{"compound": "a-InGaZnO4 (low density, 5.24 g/cc)", "system": "O atom (bonded to 3 Ga and 1 Zn; to 1 In, 2 Ga and 1 Zn without the defect; 3.84 Å from the defect) at an O vacancy (charge +2; the missing O was bonded to 1 Ga and 2 Zn; nearest metals Zn at 1.9 Å, Zn at 2.0 Å, Ga at 2.2 Å, Zn at 3.3 Å and Ga at 3.5 Å)", "method": "r2SCAN meta-GGA", "remark": "not checked against measurements; a learned potential made the glass; without the cell's charged background, about 0.2 eV higher per unit of positive charge; with the core hole its sign may differ", "O 1s binding energy shift in the initial-state approximation, relative to the O mean in the pristine film [eV]": 0.34, "O 1s binding energy shift in the initial-state approximation, relative to the same atom without the defect [eV]": 0.83}